Simulation summary

With DFT (PBEsol), we obtain for TaGe (I4_1md) (remark: without LO-TO splitting) a maximum zone-center phonon frequency (no LO-TO splitting) of 262 cm^-1.
Calculations on Sn4CuPd2 (R-3m) with r2SCAN meta-GGA (remark: without LO-TO splitting) yield a maximum zone-center phonon frequency (no LO-TO splitting) of 214 cm^-1.
Calculations on Ga2MgGeN4 (I-42m) (uniaxial strain ∥ [001]: -1.5%, transverse dimensions constant) with BEEF-vdW (remark: without LO-TO splitting) yield a maximum zone-center phonon frequency (no LO-TO splitting) of 689 cm^-1.
With PET-OMat-S+D3(BJ) (machine-learned potential), we obtain for Zn2HgCdS4 (P-42m) (remark: without LO-TO splitting) a maximum zone-center phonon frequency (no LO-TO splitting) of 304 cm^-1.